Calculated properties

[derived from VASP (r2SCAN) and from the RPA on formation and cohesion (on r2SCAN's orbitals)] ZrRh6Ge3P (space group P-6m2): unsigned error in the DFT E_form relative to RPA = 0.04 eV per atom